DFT results

Au₂CuSn₃ intermetallic (P6₃/mcm, no. 193), copper-site silver, 25% Ag
functional: PBE
density of states N(E) averaged over approximately EF ± 0.4 eV: 0.357 states/eV per atom

RuIr3O8 (Cmmm)
functional: SCAN
density of states N(E) averaged over approximately EF ± 0.4 eV: 0.470 states/eV per atom

Sn2S3Te (P3m1), neutral S vacancy (site 2 of 3), 24-atom cell
functional: PBE+D3
density of states N(E) averaged over approximately EF ± 0.4 eV: 0.276 states/eV per atom

hafnium titanium nitride (HfTi₃N₄) (R3̄m, no. 166), nitrogen-site carbon (next to 3 Hf and 3 Ti), 1 in 16
functional: r2SCAN
density of states N(E) averaged over approximately EF ± 0.4 eV: 0.376 states/eV per atom

zirconium titanium niobium nitride (ZrTiNbN₃) (I4mm, no. 107), neutral nitrogen vacancy (next to 1 Nb, 4 Ti and 1 Zr), under -1% of biaxial strain in the (001) plane, 30-atom cell
functional: PBE
density of states N(E) averaged over approximately EF ± 0.4 eV: 0.391 states/eV per atom

PtAgCu3 (R3m)
functional: PBE
density of states N(E) averaged over approximately EF ± 0.4 eV: 0.361 states/eV per atom

zirconium molybdenum sulfide (ZrMoS₄) (P6̄m2, no. 187)
functional: LDA (VWN)
density of states N(E) averaged over approximately EF ± 0.4 eV: 0.211 states/eV per atom

PtCu₄Al₂ intermetallic (R3m, no. 160)
functional: WC
density of states N(E) averaged over approximately EF ± 0.4 eV: 0.343 states/eV per atom